Formula  Space group  System  Functional  Average DOS within approximately ±0.4 eV of the Fermi level [states/eV per atom]
tetragonal TiV₅Sb₂ (titanium vanadium antimonide)  P4̄m2, #115  neutral vanadium vacancy (Vac(V)) (site 1 of 2), 32 atoms/cell  DFT-HSE06  0.564
trigonal Co₂AlSi₂ (cobalt aluminum silicide)  P3̄m1, #164  substitutional Na impurity at the Si site (Na(Si)), Na doping level: 25%  rSCAN  0.606